MoTe2O7 [P21/c] was studied in r²SCAN shifted to the HSE06 gap, where its direct absorption onset at α = 1 μm⁻¹ equals 4.12 eV, its calculated optical absorption onset relative to Eg equals 0.08 eV, its direct absorption onset at α = 10 μm⁻¹ equals 4.23 eV, its linear absorption coefficient (direct transitions, 589 nm) equals 0.00 per μm and its photovoltaic efficiency limit of a 0.5 μm film from direct optical transitions equals 0.0 %.